First-principles data

compound; space group; case; theory; result; experimental value
nickel palladium fluoride (NiPd2F6); No. 60; -; r2SCAN+U; D_calc 5.56 g cm⁻³; -
cobalt palladium sulfide (Co2Pd14S7); No. 42; -; PBEsol; "D_calc 8.92 g cm⁻³; ΔE vs. competing phases 58 meV/atom; Fermi-level density of states 0.54 per eV per atom"; -
Hf2TeO6; P21/c; -; r2SCAN+rVV10; "D_calc 8.81 g cm⁻³; ΔE vs. competing phases 56 meV/atom; energy of cohesion 6.56 eV/atom"; -
vanadium oxide (V2O5); No. 8; -; r2SCAN+rVV10; "D_calc 3.41 g cm⁻³; ΔE vs. competing phases 51 meV/atom; energy of cohesion 5.87 eV/atom"; "V2O5 (orthorhombic, Pmmn): cohesive energy = 3802 kJ/mol (atomization energy at 0 K); V2O5 (rhombic, Pmmn): density = 3.357 g/cm³ (291 K)"
Sc4N; R-3m; -; r2SCAN; "D_calc 3.33 g cm⁻³; ΔE vs. competing phases 13 meV/atom; energy of cohesion 5.05 eV/atom; Fermi-level density of states 0.49 per eV per atom"; -
lanthanum nickel tin sulfide (La2NiSnS6); No. 9; -; r2SCAN+rVV10; "D_calc 5.08 g cm⁻³; ΔE vs. competing phases 49 meV/atom; energy of cohesion 5.04 eV/atom; Fermi-level density of states 0.02 per eV per atom"; -
As2Se3; R-3m; -; r2SCAN+rVV10; "D_calc 5.56 g cm⁻³; ΔE vs. competing phases 36 meV/atom; energy of cohesion 2.95 eV/atom"; "As2Se3 (amorphous): density = 4.62 g/cm³ (290 K); As2Se3 (phase not stated): cohesive energy = 2.93 eV per atom (heats of formation)"
lanthanum arsenide (LaAs); No. 63; -; r2SCAN; "D_calc 6.27 g cm⁻³; ΔE vs. competing phases 204 meV/atom; energy of cohesion 5.03 eV/atom; Fermi-level density of states 0.04 per eV per atom"; LaAs (Fm-3m): cohesive energy = 1039 kJ/mol (heats of formation)
lanthanum hafnium cobalt silicide (LaHfCoSi); No. 11; -; r2SCAN; "D_calc 8.21 g cm⁻³; ΔE vs. competing phases 68 meV/atom; energy of cohesion 5.49 eV/atom; Fermi-level density of states 0.52 per eV per atom"; -
zirconium tantalum carbide (ZrTa2C2); No. 166; no spin; r2SCAN; "D_calc 11.73 g cm⁻³; energy of cohesion 8.20 eV/atom; Fermi-level density of states 0.187 per eV per atom"; -
Mg2SiO4; R-3; -; r2SCAN; "D_calc 2.68 g cm⁻³; energy of cohesion 5.81 eV/atom"; Mg2SiO4 (Pnma): density = 3.222 g/cm³ (300 K)
Rb3Ba7Ni5Ir5O30; No. 160; -; r2SCAN; "D_calc 7.15 g cm⁻³; ΔE vs. competing phases 22 meV/atom; energy of cohesion 4.90 eV/atom"; -